According to r2SCAN+rVV10, Mg2Tc(BF4)6 (P-1) has a shear modulus of 14 GPa and an E of 35 GPa.

According to r²SCAN, ReSi (P213) has an enthalpy of formation of -0.3 eV/atom. As measured, ReSi (P213) has a formation enthalpy of -52.7 kJ/mol (298 K).

At the r²SCAN level, Sr4Ca2Pb2Mg3NiW4O24 (P-1) shows a cell volume per atom of 12 Å^3/atom.

According to r²SCAN, TaPtAl (No. 216) has an optical dielectric constant calculated with r2SCAN of 19.64.